Task: estimate the HSE06 result for F6 Na3 Rh1 (P2<sub>1</sub>/c, monoclinic).
Answer: theoretical minimum direct energy gap 4.70 eV

Q: What does HSE06 give for Sr(SCN)2 (C2/c)?
A: The theoretical minimum direct energy gap is 5.08 eV.

Task: estimate the HSE06 result for Bi1 Mg1 O6 Sb1 (P4<sub>2</sub>nm, tetragonal).
Answer: theoretical minimum direct energy gap 1.79 eV

Task: estimate the r²SCAN result for Cs1 Li2 Sb1 (P6<sub>3</sub>/mmc, hexagonal).
Answer: theoretical minimum direct energy gap 0.97 eV

Task: estimate the HSE06 result for strontium thioaluminate (I-42d, tetragonal).
Answer: theoretical minimum direct energy gap 3.52 eV

Q: What does HSE06 give for half-Heusler YNiSb?
A: The theoretical minimum direct energy gap is 1.50 eV.

Task: estimate the r²SCAN result for rock-salt KBr (Fm-3m).
Answer: theoretical minimum direct energy gap 5.06 eV
Experimentally, it has a band gap of 7.5 eV.

Q: What does HSE06 give for Cu1 O2 Rh1 (P6<sub>3</sub>/mmc, hexagonal)?
A: The theoretical minimum direct energy gap is 3.00 eV.

Task: estimate the HSE06 result for NaAlS2 (R-3m).
Answer: theoretical minimum direct energy gap 4.10 eV

Task: estimate the HSE06 result for Ba1 Ga1 Ge1 H1 (P3m1, trigonal).
Answer: theoretical minimum direct energy gap 0.95 eV

Q: What does HSE06 give for Ba2 F6 Pd1 (Cmce, orthorhombic)?
A: The theoretical minimum direct energy gap is 4.14 eV.

Task: estimate the r²SCAN result for K1 Li1 O4 Y2 (R-3m, rhombohedral).
Answer: theoretical minimum direct energy gap 5.08 eV